- hcp Mg: PET-OMAD-S (machine-learned potential) shear modulus (Hill average) 19.65 GPa, Young's modulus (Hill average) 49.75 GPa, elastic constant C11 62.87 GPa, elastic constant C12 25.17 GPa, elastic constant C13 18.91 GPa, elastic constant C33 67.65 GPa; vs expt.: shear modulus = 17.3 GPa (A3, 298 K), Young's modulus = 44.8 GPa (hcp), C11 = 59.7 GPa (hcp, single crystal, 298 K), C12 = 25 GPa (hexagonal, single crystal, 293 K, isothermal), C13 = 20.8 GPa (single crystal, 298 K, adiabatic), C33 = 62 GPa (hcp, 298 K)
- trigonal Pt₂Ga₃ [P-3m1, no. 164]: PBEsol density of states within about 0.2 eV of the Fermi level 0.228 states/eV per atom, Drude plasma energy (mean over directions) 5.152 eV, Drude plasma energy (in the basal plane) 5.643 eV, Drude plasma energy (along c) 3.993 eV, resistivity times mean free path, ρλ (mean over directions) 16.95 10⁻¹⁶ Ω m², resistivity times mean free path, ρλ (in the basal plane) 14.52 10⁻¹⁶ Ω m²
- wurtzite CdS [P63mc]: PBEsol hole mass (harmonic mean over directions) 0.310 m_e, shear modulus (Hill average) 17.19 GPa, Young's modulus (Hill average) 47.16 GPa, elastic constant C11 85.50 GPa, elastic constant C12 52.36 GPa; vs expt.: hole mass = 0.8 m_e (density-of-states), shear modulus = 15 GPa, Young's modulus = 45 GPa, C11 = 81.6 GPa (hexagonal, single crystal), C12 = 58.1 GPa (hexagonal, single crystal)
- L12 ScAl₃ [Pm-3m, no. 221], (111) biaxial strain, ε = +1.6%: PBEsol density of states within about 0.2 eV of the Fermi level 0.343 states/eV per atom, mean Fermi velocity 6.841 10⁵ m/s, Drude plasma energy (mean over directions) 5.711 eV, Drude plasma energy (in the basal plane) 5.707 eV, Drude plasma energy (along c) 5.718 eV, resistivity times mean free path, ρλ (mean over directions) 12.79 10⁻¹⁶ Ω m²